{"formula": "orthorhombic BCo2Fe", "sg": "Pnma, orthorhombic", "xc": "TASK", "mean density of states in a window of roughly ±0.4 eV centred on EF [states/eV per atom]": 0.645, "spin polarization P close to the Fermi level [%]": -60.91}
{"formula": "trigonal Hf2S5SeTi", "sg": "P3m1, trigonal", "case": "lattice fixed to that of Hf2SnS5Se", "xc": "MN15-L", "energy at which optical absorption first reaches 10 per micrometre [eV]": 2.054, "R(589 nm) [%]": 32.80, "real part of the complex refractive index at 589 nm": 3.596, "extinction coefficient k at 589 nm": 0.528, "real part of the complex refractive index at 193 nm": 2.151, "extinction coefficient k at 193 nm": 1.510}
{"formula": "monoclinic Mo3SSe7Sn", "sg": "Pm, monoclinic", "xc": "LDA", "mean density of states in a window of roughly ±0.4 eV centred on EF [states/eV per atom]": 0.261}
{"formula": "cubic O6Pb2WZn", "sg": "Fm-3m, cubic", "xc": "r2SCAN+rVV10", "E_form [eV/atom]": -1.86}
{"formula": "monoclinic ordered ZrSi0.5Ge1.5", "sg": "C2, monoclinic", "case": "lattice fixed to that of Ti2SiGe3", "xc": "AM05", "mean density of states in a window of roughly ±0.2 eV centred on EF [states/eV per atom]": 0.298}
{"formula": "TiGeSe4O12", "sg": "P-1", "xc": "r2SCAN", "calculated density [g/cm³]": 3.842, "mean NN distance [angstrom]": 1.735, "unit cell dimension a [angstrom]": 5.147, "lattice parameter b [angstrom]": 7.061, "length of lattice vector c [angstrom]": 7.475, "average of the 6 shortest interatomic distances from the Ge site [angstrom]": 1.896}
{"formula": "Y2Co3NiSi4", "sg": "C222", "xc": "PBEsol", "calculated density [g/cm³]": 6.109, "mean NN distance [angstrom]": 2.396, "unit cell dimension a [angstrom]": 5.439, "lattice parameter b [angstrom]": 9.660, "length of lattice vector c [angstrom]": 5.439, "average of the 16 shortest interatomic distances from the Y site [angstrom]": 3.036}
{"formula": "CsIO3", "sg": "R3m", "xc": "BLYP", "hole conductivity effective mass (directional harmonic mean) [m_e]": 1.274}
{"formula": "rhombohedral CuO3Sc", "sg": "R-3c, rhombohedral", "xc": "HSE06", "computed Eg [eV]": 0.00}
{"formula": "rutile-type O2Zr", "xc": "GW (G0W0@PBEsol)", "computed Eg [eV]": 5.26, "experimental value": "O2Zr (phase not stated): band gap = 5.8 eV (gate oxide)"}
{"formula": "Ag3BiSe4", "sg": "C2/m", "xc": "LDA", "mean density of states in a window of roughly ±0.2 eV centred on EF [states/eV per atom]": 0.383}
{"formula": "hexagonal Co2Ga3RuSc3", "sg": "P-62m, hexagonal", "xc": "PBEsol", "remark": "doubtful", "highest spin magnetic moment among all atomic sites [Bohr magnetons]": 0.274}
{"formula": "cubic CmPd3", "sg": "Pm-3m, cubic", "case": "+3% uniaxial strain parallel to [110]", "xc": "HSEsol", "computed Eg [eV]": 0.00}
{"formula": "Nb6FeSb2", "sg": "P-62m", "xc": "HSE06", "lowest optical phonon frequency at Γ (imaginary shown as negative) [cm^-1]": 65.12}
{"formula": "tetragonal AlCo3Ta2", "sg": "P4/mmm, tetragonal", "xc": "r2SCAN", "calculated density [g/cm³]": 12.04, "mean NN distance [angstrom]": 2.552, "unit cell dimension a [angstrom]": 2.792, "length of lattice vector c [angstrom]": 10.01, "average of the 14 shortest interatomic distances from the Ta site [angstrom]": 2.800}
{"formula": "TiCoNiCu", "sg": "Pmmm", "xc": "RPA@r2SCAN", "remark": "doubtful: it includes the strain energy of another functional's geometry", "E_form [eV/atom]": -0.23}